Calculated properties

| Compound | Symmetry | System | Theory | Remark | Result |
|---|---|---|---|---|---|
| gaseous Cr(CO)5⁺ | - | doublet, cation of: pentacarbonylchromium | r2SCAN-D4//ωB97X-D3(BJ) | a ground state's spin is unsure | electronic spin-state splitting E<sub>quartet</sub> − E<sub>doublet</sub> 0.26 eV |
| reaction Al(CH3CH(CH2)CH3)(iPr-amd)* → Al(iPr-amd)* + CH3CH(CH2)CH3* on Al/Co-terminated CoAl(110) | - | iPr-amd: N,N'-diisopropylacetamidinate | rev-vdW-DF2 | - | length of the breaking Al-C bond in the transition state 3.36 angstrom; ν‡ (magnitude of the imaginary frequency, fixed slab) 35 cm-1; net atomic Bader charges summed over the adsorbate in the transition state 0.46 e; zero-point energy correction to the forward activation energy -0.04 eV |
| two-atom system of uncharged Na and Y in free space | - | lowest-energy state found, with respect to the isolated atoms | scalar-relativistic CCSD(T) | not checked against measurements | interatomic potential energy U(r) at r = 2.2 Å 1.672 eV; interatomic potential energy U(r) at r = 2.4 Å 0.953 eV; interatomic potential energy U(r) at r = 2.6 Å 0.543 eV; interatomic potential energy U(r) at r = 2.8 Å 0.122 eV; interatomic potential energy U(r) at r = 3 Å -0.092 eV |
| free-standing (110) slab of polar orthorhombic (Pca21) Hf<sub>0.5</sub>Zr<sub>0.5</sub>O<sub>2</sub> with 8 cation layers | - | polar axis c, Hf and Zr in alternate planes, in-plane lattice relaxed, with areas as cut, bare | PBEsol in Quantum ESPRESSO on r2SCAN+rVV10 geometries | not checked against measurements | surface energy (mean of both faces) 1.6 J/m2 |
| cubic BAs | #216 | fluorine substituting for arsenic (F<sub>As</sub>), q = +1, spin 1/2, with off-center relaxation of F, phonon-electron scattering omitted | HSE06 (partly with r2SCAN force constants) + T-matrix and Boltzmann transport | the same calculation in r2SCAN missed its lab check on dopants that give free carriers; leaves out scattering by the defect's spin or reorientation; from a small supercell, whose images affect the defect strongly | lattice contribution to the thermal conductivity at 300 K with 1 × 10¹⁷ defects per cm³ 1560 W/(m K); κ<sub>lat</sub>(300 K) at a defect concentration of 1×10¹⁸ cm⁻³ 1140 W/(m K); phonon contribution to the thermal conductivity at 300 K with 1 × 10¹⁹ defects per cm³ 371 W/(m K); lattice heat conductivity for 1 × 10²⁰ defects per cubic centimetre at 300 K 92.8 W/(m K) |
| a-InGaO (In:Ga = 2:1) | - | O atom (bonded to 2 In and 2 Ga; to 1 In and 2 Ga without the defect; 2.58 Å from the defect) at an O vacancy holding one H (charge -1; as H on metal; the missing O was bonded to 3 In and 1 Ga; nearest metals In at 1.7 Å, Ga at 2.2 Å, In at 2.2 Å, Ga at 2.5 Å and Ga at 3.5 Å) | r²SCAN | such values missed their lab check; a learned potential made the glass; metals trap two of the electrons, and in HSE06 such forms are almost never as stable as charge +1; the sign means little, as η is near 1 | ¹⁷O NMR quadrupolar coupling parameter C_Q 2.34 MHz; quadrupolar asymmetry parameter η<sub>Q</sub> 0.97 |
| Si | Fd-3m | under a constant hydrostatic pressure of 4 GPa, in tension along [100], other stresses relaxed, stress and strain counted from the hydrostatic state | PBEsol | not checked against measurements | ideal tensile strength (ITS, first local maximum in true stress) 26.8 GPa; ε<sub>eng</sub> at peak tensile stress 22.5 % |
| α-cristobalite SiO<sub>2</sub>(101) surface with a single-silanol density of 4.9 nm⁻² | - | reaction O-H* + Sb(OEt)3 → O-Sb(OEt)2* + EtOH (first ligand exchange), surface supercell of 1.63 nm² | ωB97M-V//r2SCAN+rVV10 with a CCSD(T) cluster correction | not checked against measurements | reactant adsorption energy (negative if bound) -1.31 eV; ΔE<sub>rxn</sub> from the separated reactants to the separated products -0.78 eV; E(adsorbed products) − E(separated reactants), before desorption -1.60 eV; product desorption energy 0.82 eV |
| Al | #225 | isolated [111] nanowire with a diameter of 1.58 nm, made, 85 atoms per unit cell | r²SCAN | - | mean change in bond length after relaxation, relative to the as-cut structure -0.7 %; maximum internuclear distance across the wire 14.7 angstrom |
| two-atom system of uncharged S and W in free space | - | lowest electronic state found, classical scattering, repulsive part of the potential, vs. center-of-mass energy | scalar-relativistic CCSD(T) | not checked against measurements; less sure, as one determinant describes the pair poorly | momentum-transport cross section for collisions at 100 eV 4.04 Å²; momentum-transport cross section for collisions at 300 eV 2.51 Å²; momentum-transport cross section for collisions at 1000 eV 1.33 Å² |
| gas-phase reaction vtms → SiH(CH3)3 + C2H2 | - | vtms: vinyltrimethylsilane, SiC5H12 | transition-state theory on CCSD(T)//PBE0-D3(BJ) with Lindemann falloff | the same calculation in ωB97M-V missed its lab check on main-group rates | log10(k<sub>uni</sub>/s⁻¹) at 300 °C, 100 Pa N<sub>2</sub> buffer gas -21.3 |
| surface reaction chain-C6(ads) → CCCC(ads) + C2(ads) on Ir(211) | - | chain-C6: a chain of bare carbon atoms | harmonic transition-state theory on RPBE//rev-vdW-DF2 | - | log10 of the forward rate coefficient in s⁻¹ at 200 °C 3.7; log10 of the forward rate coefficient in s⁻¹ at 300 °C 5.5; log10 of the forward rate coefficient in s⁻¹ at 400 °C 6.7; log10 k<sub>b</sub> (s⁻¹ per site, unit coverages) at 300 °C -3.4 |
| low-density amorphous structure of InGaZnO<sub>4</sub> at 5.24 grams per cubic centimetre | - | Ga atom (with a share of the trapped electrons; neighbours O at 1.87, 1.87 and 1.93 Å; nearest metal Zn at 2.32 Å; 3.42 Å from the defect) at an O vacancy holding one H (charge -1; as H on metal; the missing O was bonded to 1 In and 2 Zn; nearest metals Zn at 1.9 Å, In at 2.4 Å, Zn at 2.8 Å, Ga at 3.2 Å and Ga at 3.4 Å) | LAK on r2SCAN geometries | such values missed their lab check; a learned potential made the glass; metals trap two of the electrons, and in HSE06 such forms are almost never as stable as charge +1 | C_Q (e²qQ/h) of ⁷¹Ga -23.2 MHz; quadrupolar asymmetry parameter η<sub>Q</sub> 0.79 |
| aqueous cleavage of the Si-O bond of Si(CH2Cl)(OH)2-OSiH3 (a cluster model of a low-k film or a silane's monolayer) by water | - | model with 3 extra explicit waters, reacting associatively in pure water | LC-ωPBE-D3(BJ)/SMD//B3LYP-D4 | this method missed its lab check; the change with temperature is unreliable | common logarithm of the transition-state theory (TST) rate per bond per second in pure water at 80 °C -2.5; common logarithm of the transition-state theory (TST) rate per bond per second in pure water at 160 °C -1.5 |
| chlorinated monoclinic HfO2(-111), with 9.2 Cl per nm² | - | reaction Hf* + 4 Cl* + 4 HNMe2(g) → Hf vacancy + Hf(NMe2)4(g) + 4 HCl(g) at a top Hf atom (originally bonded to 4 O and 3 Cl), 1.31 nm² cell | r2SCAN+rVV10 | this method missed its lab check on which materials etch; includes the strain of a crowded layer; may include a rearrangement of the surface | energy of the overall reaction per atom removed 5.53 eV |
| alpha-Al<sub>2</sub>O<sub>3</sub> | #167 | silicon substituting for aluminum (Si<sub>Al</sub>), charge 0, spin 1/2, about C3 symmetry, nucleus: Al with 6 O at 1.85 to 1.97 Å, 3.14 Å from the atom with the most spin, mean of 3 alike | r2SCAN on HSE06 geometries | this charge is never the stable one | ²⁷Al nuclear quadrupole coupling constant (NQCC) 1.80 MHz; spin density integrated over the atom's Voronoi cell 0.002 electrons |
| polar orthorhombic (Pca21) HfO<sub>2</sub> with Ba on 3.12% of the cation sites and compensating vacancies on 1.56% of the O sites | - | ε<sub>biax</sub> = -3%, (001) film, one Hf<sub>31</sub>BaO<sub>63</sub> SQS, monodomain, axes: 1 long, 3 along P (P = 0 in fluorite) | r²SCAN | not checked against measurements | piezoelectric tensor component e<sub>31</sub> -0.78 C/m²; piezoelectric tensor component e<sub>32</sub> -1.68 C/m²; piezoelectric tensor component e<sub>15</sub> -0.02 C/m²; piezoelectric tensor component e<sub>24</sub> 0.74 C/m² |
| a-InZnO (In:Zn = 1:3) | - | Zn atom (bonded to 4 O; 3.16 Å from the defect) at an O vacancy (charge +2; the missing O was bonded to 2 In and 2 Zn; nearest metals In at 2.1 Å, Zn at 2.6 Å, Zn at 2.6 Å, In at 2.7 Å and Zn at 3.2 Å) | HSE06 on r2SCAN geometries | such values missed their lab check; a learned potential made the glass; includes a lasting rearrangement of the glass; the sign means little, as η is near 1 | nuclear quadrupole coupling constant C_Q of ⁶⁷Zn 15.9 MHz |
| gas-phase dissociative ionization e⁻ + GeHMe2Cl → GeMe2Cl + H⁺ + 2 e⁻ | - | - | PBE0-D3(BJ)//ωB97X-D3(BJ) | not checked against measurements | reaction threshold energy from thermochemistry at 0 K 17.03 eV |
| gas-phase dissociation AlMe(OSiH3)⁺ → Al(OSiH3)⁺ + CH3 | - | - | ωB97M-V//ωB97X-D3(BJ) | not checked against measurements | 0 K dissociation energy 3.83 eV |
| oxygen vacancy near the Al<sub>2</sub>O<sub>3</sub>/GaN(0001) interface | - | 1.7 Å deep in a-Al<sub>2</sub>O<sub>3</sub> on N-face GaN (000-1), interface 2, 3 Al neighbours | r²SCAN | one site in one model; the defect moves or rebonds away from this site; a lower structure may be missing; the same calculation in HSE06 missed its lab check | +2/0 CTL relative to the GaN VBM 1.67 eV |
| wurtzite-type GaN with ytterbium substituted on 16.7% of the cation sites | - | zero pressure, one Ga<sub>40</sub>Yb<sub>8</sub>N<sub>48</sub> SQS | HSE06 | this method missed its lab check; 4f levels left out | calculated E<sub>g</sub> (counting any defect levels) 3.2 eV |
| P42/nmc HfO<sub>2</sub> containing 4.69% uncompensated V_O per O site | - | no applied stress or strain, modeled with a Hf<sub>32</sub>O<sub>61</sub> cell | LDA | not checked against measurements | minimum pseudocubic lattice parameter 4.993 angstrom; intermediate edge length of the pseudocubic cell 4.995 angstrom; largest pseudocubic lattice parameter 5.093 angstrom |
| gas-phase dissociation RuMeCl2 → RuMeCl + Cl | - | - | ωB97M-V//ωB97X-D3(BJ) | not checked against measurements; a ground state's spin is unsure | BDE at 0 K 3.60 eV |